Simulation summary

## wurtzite BeO in P63mc, N on O's site
DD-RSH-CAM results
remark: an unsure finite-size correction; the carriers may be the host's own; a charge may not be stable; the host's gap may be too wide; this method missed its lab check
(+4/+5) CTL above the VBM: 1.16 eV
(+4/+5) CTL below the CBM: 10.52 eV